{"formula": "Fe4TiMg", "sg": "F-43m", "case": "point defect Ag_Mg, 1/4 substitution", "xc": "r²SCAN+rVV10", "remark": "doubtful: it includes the strain energy of another functional's geometry", "substitution energy [eV]": 0.22}